DFT-LDA predicts that Ti substituting for Ta (5-fold site) in KTaO3 (C2/m) (25% Ti) has a computed max. energy gap near E_F of 3.352 eV and a computed gap between the highest occupied and lowest unoccupied levels of 0.151 eV. Experiment gives undoped KTaO3 (perovskite) a band gap of 3.5 eV (indirect). MVS gives a neutral La_Ca center in cubic CaLaCo₄ (No. 216) (supercell of 24 atoms) a N(E) within ~0.4 eV of E_F of 1.124 states/eV per atom, a spin polarisation near the Fermi level of -62.89 %, a net spin magnetization integrated over the cell of 18.96 μB and a maximum site-projected spin moment of 1.693 μB.